Calculated properties

At the r2SCAN+rVV10//rev-vdW-DF2 level, Cp/Ir(100) (cell cross-section 1.19 nm^2) (remark: not checked against measurements) shows a mean reaction energy per adsorbate for forming the adlayer from CH₄(g) and H₂(g), at 0.8 nm⁻² of 3.26 eV, a mean reaction energy per adsorbate for forming the adlayer from CH₄(g) and H₂(g), at 1.7 nm⁻² of 3.32 eV, a mean reaction energy per adsorbate for forming the adlayer from CH₄(g) and H₂(g), at 2.5 nm⁻² of 3.45 eV and a mean reaction energy per adsorbate for forming the adlayer from CH₄(g) and H₂(g), at 3.4 nm⁻² of 3.51 eV.

According to r2SCAN+rVV10//rev-vdW-DF2, an adlayer of CH3O on Rh(100) (1.16 nm² cell) has an average formation energy per adsorbate at a coverage of 0.9 nm⁻², relative to gas-phase CH₄, H₂O and H₂ of 0.60 eV, an average formation energy per adsorbate at a coverage of 2.6 nm⁻², relative to gas-phase CH₄, H₂O and H₂ of 0.62 eV, an average formation energy per adsorbate at a coverage of 4.3 nm⁻², relative to gas-phase CH₄, H₂O and H₂ of 0.63 eV, an average formation energy per adsorbate at a coverage of 6.0 nm⁻², relative to gas-phase CH₄, H₂O and H₂ of 0.64 eV, an average formation energy per adsorbate at a coverage of 6.9 nm⁻², relative to gas-phase CH₄, H₂O and H₂ of 0.64 eV and an average formation energy per adsorbate at a coverage of 7.7 nm⁻², relative to gas-phase CH₄, H₂O and H₂ of 0.74 eV.

At the r2SCAN+rVV10//rev-vdW-DF2 level, an adlayer of Me-amd on Al/Cu-terminated η2-CuAl(001) (axes b < c < a) (1.23 nm² cell, Me-amd: N,N'-dimethylacetamidinate) (remark: not checked against measurements) shows an average formation energy per adsorbate at a coverage of 0.8 nm⁻², relative to gas-phase CH₄, NH₃ and H₂ of 2.59 eV, an average formation energy per adsorbate at a coverage of 1.6 nm⁻², relative to gas-phase CH₄, NH₃ and H₂ of 2.65 eV, an average formation energy per adsorbate at a coverage of 2.4 nm⁻², relative to gas-phase CH₄, NH₃ and H₂ of 2.74 eV, an average formation energy per adsorbate at a coverage of 3.2 nm⁻², relative to gas-phase CH₄, NH₃ and H₂ of 2.99 eV and an average formation energy per adsorbate at a coverage of 4.1 nm⁻², relative to gas-phase CH₄, NH₃ and H₂ of 3.55 eV.

At the RPBE//rev-vdW-DF2 level, N(CH₃)₂ adsorbed on the θ-phase CuAl₂ (101) surface, Al/Cu-terminated (cell cross-section 1.41 nm^2) (remark: not checked against measurements; the surface itself rearranges; may be far too high, as forms that rebuild the surface were set aside) shows an average formation energy per adsorbate at a coverage of 6.4 nm⁻², relative to gas-phase CH₄, NH₃ and H₂ of 3.18 eV.